* (100) surface of HfF4, reaction Hf(OiPr)* + 3 F* → Hf vacancy + HfF3(OiPr)(g) at a top Hf atom (originally bonded to 6 F), 1.52 nm² surface cell: HSE06-D3(BJ)//r²SCAN+rVV10 (remark: not checked against measurements) energy to desorb the etch product 3.74 eV
* the reaction Al(CH3)3Cl* + RhCl2* → Al(CH3)2Cl* + Rh(CH3)Cl2* on Al/Rh-terminated RhAl(110): harmonic transition-state theory on optB88-vdW//rev-vdW-DF2 (remark: the same calculation in rev-vdW-DF2 missed its lab check on barriers; a pose with a barely broken bond is lower; the saddle is only one stage's, and another may be higher; DFT didn't follow the whole path) common logarithm of the rate constant of the forward reaction in s⁻¹ per site, at 200 °C and unit coverages 8.3, common logarithm of the rate constant of the forward reaction in s⁻¹ per site, at 300 °C and unit coverages 9.3, common logarithm of the rate constant of the forward reaction in s⁻¹ per site, at 400 °C and unit coverages 9.9
* amorphous TiO2 surface bearing 4.1 OH groups per nm², reaction [C2H5O]* + MoCl5 → Cl* + [C2H5O]MoCl4 at a full inhibitor layer of ethanol (bound by EtOH + OH* → C2H5O* + H2O; 4.1 per nm²), less one molecule per cell,, 1.46 nm² surface unit cell, gas-phase pressure of 10 Pa: transition-state theory on optB88-vdW//r²SCAN+rVV10 (remark: not checked against measurements; from a constrained structure, not a true saddle; one patch of a glass that a learned potential made; the products lie above the transition state; with estimated vibrations) Arrhenius activation energy for reaction from the adsorbed state (400 °C) 0.50 eV, log10(k/s⁻¹) from the adsorbed state at 400 °C 9.5, decadic logarithm of the reaction probability per incident molecule at 400 °C 0.0
* pristine W(110), reaction Mo(CO)6 → Mo(CO)5* + CO* at a full inhibitor layer of trichloro(propyl)silane (bound by Si(nPr)Cl3 → SiC3H7* + 3 Cl*; 1.3 per nm²), less one molecule per cell,, 1.48 nm² surface unit cell, gas-phase pressure of 10 Pa: transition-state theory on optB88-vdW//r²SCAN+rVV10 (remark: not checked against measurements; from a constrained structure, not a true saddle; with estimated vibrations) log10 of the net turnover frequency in s⁻¹ at 150 °C, neglecting competing reactions 4.1, log10 of the net turnover frequency in s⁻¹ at 250 °C, neglecting competing reactions 3.8, log10 of the net turnover frequency in s⁻¹ at 350 °C, neglecting competing reactions 3.3
* gas-phase reaction ZnI2 + H2S → ZnI(SH) + HI: PBE0-D3(BJ) (remark: not checked against measurements; the saddle lies below the separated products; the barrier from the reactants' complex may be much higher) enthalpy of activation at 298 K (one step, relative to separated reactants) 39.7 kJ mol⁻¹, activation entropy at 298 K and 1 bar for a single step, relative to separated reactants -121 J/(mol K)
* gas-phase dissociative ionization e⁻ + nBuNH2 → nPr⁺ (rearranged) + CH2NH2 + 2 e⁻, parent molecule: butylamine: ωB97M-V//ωB97X-D3(BJ) thermochemical threshold Eth(0 K) 10.50 eV
* wurtzite GaN (P63mc), F on N's site next to a vacancy of Ga, charge +2, spin 3/2, about Cs symmetry, nucleus: Ga with 4 N at 1.93 to 1.94 Å, 1.93 Å from the atom with the most spin: HSE06 (remark: a state with opposed spins is lower; the ground state is unsure; the isotropic part lacks core polarization) A_iso(⁶⁹Ga) -35.6 MHz, b(⁶⁹Ga) (axial hf term, A∥ = a + 2b) -0.30 MHz
* a 4-layer stack of WSe2 in AbA BcB CbC BcB stacking, sites lettered from the bottom, anions in capitals: LDA (remark: not checked against measurements) interlayer gap d between layers 1 and 2 from the bottom, measured between facing atomic planes 3.082 angstrom, interlayer gap d between layers 2 and 3 from the bottom, measured between facing atomic planes 3.073 angstrom, interlayer gap d between layers 3 and 4 from the bottom, measured between facing atomic planes 3.067 angstrom
* diamond (C), nearest-neighbor As(C)–V(C) pair, charge 0, spin 1/2, about C2h symmetry, nucleus: C with 3 C at 1.51 to 1.55 Å and 1 As at 1.99 Å, 2.74 Å from the atom with the most spin, mean of 2 alike: r²SCAN on HSE06 geometries N↑ − N↓ in the atom's Voronoi cell -0.016 electrons
* zinc-blende AlP, In(Al): DD-RSH-CAM sole stable charge state 0.00 e
* amorphous In-Ga-Zn oxide (In:Ga:Zn = 1:1:2), O atom (neighbours Zn at 1.91 Å (which has 4 O), Zn at 1.98 Å (4 O), In at 2.04 Å (4 O), In at 2.32 Å (6 O)), defect-free, quenched sample 4, 1 eV broadening, energy scale calibrated to ZnO's measured peak: LAK with a full core hole on r²SCAN geometries (remark: such values missed their lab check; a learned potential made the glass) O K-edge absorption onset at a cross section of 0.25 Mb 531.79 eV, center of gravity of the O K-edge absorption from 528 to 548 eV 538.45 eV, location of the 1st of 3 maxima in the O K-edge absorption cross-section 533.8 eV, energy of the 2nd of 3 peaks in the O K-edge XANES 535.3 eV, position of the 3rd of 3 oxygen K-edge X-ray absorption peaks 541.5 eV
* H⁺ release from [Co(C3H4N2)(H2O)5]³⁺ to form [Co(C3H3N2)(H2O)5]²⁺ in aqueous solution, ligand, in any protonation state: imidazole: ωB97M-V/SMD//B3LYP-D4 with no outer waters and a literature proton hydration energy (remark: this method missed its lab check; the method's mean absolute error on like measurements is 4.1 log units; a ligand is largely a radical, so the oxidation state is only formal; a species may have a lower form) −log Ka at 25 °C -7.6, standard Gibbs energy of reaction (ΔrG°) at 25 °C -43.5 kJ mol⁻¹
* amorphous InGaZnO4 with a low mass density of 4.75 g cm⁻³, O atom (bonded to 1 In, 1 Ga and 1 Zn; 3.39 Å from the defect) at interstitial H (charge -1; as a hydroxyl; nearest metals Ga at 2.4 Å, Zn at 2.7 Å, In at 2.7 Å, In at 2.9 Å and Ga at 2.9 Å): r²SCAN (remark: not checked against measurements; a learned potential made the glass; it may ionize in a larger cell; metals trap two of the electrons, and in HSE06 such forms are almost never as stable as charge +1; without the cell's charged background, about 0.2 eV higher per unit of positive charge; with the core hole its sign may differ) initial-state O 1s core-level binding energy shift relative to the O average in the defect-free film 0.06 eV, O 1s BE shift (initial state only, same atom, defective minus pristine) -0.12 eV
* Ag adatom on free-standing monolayer 2H-WS2: r²SCAN+rVV10 (remark: not checked against measurements) binding energy of the free neutral atom to the sheet (positive if bound) 0.71 eV
* gas-phase oxidative-addition pathway from Co(CO)3 + H2O to CoH(OH)(CO)3: transition-state theory with Eckart tunneling on ωB97M-V//ωB97X-D3(BJ) (remark: this method missed its lab check on rates; may be far slower at low pressure) log10 per-collision reaction probability (HPL, 100 °C) -17.2, log10 per-collision reaction probability (HPL, 200 °C) -14.3, log10 per-collision reaction probability (HPL, 300 °C) -12.4, log10 per-collision reaction probability (HPL, 400 °C) -11.0
* ZnTe, Mo(i): HSE06 (remark: a lower state may be missing; spin-orbit coupling matters here, and is left out; less sure for a partly filled d or f shell; a charge may not be stable; this method missed its lab check) transition level ε(2+/3+) measured from the VBM 0.11 eV, transition level ε(2+/3+) measured down from the CBM 2.22 eV
* fluorine substituting for oxygen in amorphous indium gallium zinc oxide (In:Ga:Zn = 5:1:3), O site with d(O–Zn) = 1.99, 2.12 Å and d(O–In) = 2.08, 2.19 Å in the defect-free cell, εF at CBM, μ = ½E(F2) and ½E(O2): HSE06 (relaxed in HSE06) (remark: a learned potential made the glass; not checked against measurements; one site in one model; may include the glass's own relaxation) formation energy in charge state +1 -1.00 eV, formation energy in charge state -1 0.47 eV
* monoclinic HfO2(010) between W(110) electrodes, O atom (bonded to 3 W at 2.05 to 2.19 Å and 1 Hf at 2.06 Å; 1.3 Å outside the electrode's outer plane) in a stack: LAK ΔSCF on r²SCAN geometries (remark: atoms' shifts narrowly missed their lab check; one small model of the interface; the shift's zero is unsure by a few tenths of an eV) O 1s peak shift towards higher binding energy from the average position in monoclinic HfO2(010) at 3 to 5.5 Å from the metal surface 0.26 eV
* pristine Cu(100), inhibitor layer of (dimethylamino)trimethylsilane (bound by SiMe3(NMe2) → SiC5H14N* + ½ H2), 1.01 nm² supercell: r²SCAN+rVV10 (remark: this method missed its lab check on layers' densities and losses) incremental reaction energy per molecule from 0 to 1 molecules per nm² -0.57 eV
* polar orthorhombic (Pca21) Hf0.5Zr0.5O2 with Fe on 6.25% of the cation sites and compensating vacancies on 1.56% of the O sites, relaxed lattice parameters and positions (zero stress), one Hf15Zr15Fe2O63 SQS, no configurational averaging: r²SCAN+rVV10 cell volume normalized per cation site 33.40 Å³, average polar anion displacement relative to the fluorite structure 0.263 angstrom, total spin magnetic moment per cell, from a ferromagnetic starting configuration 10 μ_B
* gas-phase dissociative ionization e⁻ + WOF4(OMe2) → WOF4⁺ + Me2O + 2 e⁻: r²SCAN-D4//ωB97X-D3(BJ) (remark: not checked against measurements) thermochemical threshold Eth(0 K) 13.42 eV
* antipolar orthorhombic (Pbca) HfO2 with Al on 6.25% of the cation sites and F on 3.12% of the anion sites, stress-free, one quasi-random Hf30Al2O62F2 cell: HSE06 on r²SCAN+rVV10 geometries (remark: not checked against measurements) theoretical bandgap energy (counting any defect levels) 5.88 eV
* an adlayer of CH2CHCH2 on Mo(321), 1.11 nm² cell: RPBE//rev-vdW-DF2 ΔEf per adsorbate at 0.9 nm^-2 vs. CH4(g) and H2(g), mean 2.05 eV, ΔEf per adsorbate at 1.8 nm^-2 vs. CH4(g) and H2(g), mean 2.06 eV, ΔEf per adsorbate at 2.7 nm^-2 vs. CH4(g) and H2(g), mean 2.31 eV, ΔEf per adsorbate at 3.6 nm^-2 vs. CH4(g) and H2(g), mean 2.53 eV, ΔEf per adsorbate at 4.5 nm^-2 vs. CH4(g) and H2(g), mean 3.03 eV, ΔEf per adsorbate at 5.4 nm^-2 vs. CH4(g) and H2(g), mean 3.47 eV
* two-atom system of uncharged Ni and Ba in free space, lowest state found, head-on (180° c.m. scattering), c.m. energies: scalar-relativistic r²SCAN (remark: not checked against measurements) minimum interatomic separation R_min in a collision at 1 eV 1.736 angstrom, minimum interatomic separation R_min in a collision at 3 eV 1.661 angstrom, minimum interatomic separation R_min in a collision at 10 eV 1.511 angstrom, minimum interatomic separation R_min in a collision at 30 eV 1.317 angstrom, minimum interatomic separation R_min in a collision at 100 eV 1.076 angstrom, minimum interatomic separation R_min in a collision at 300 eV 0.863 angstrom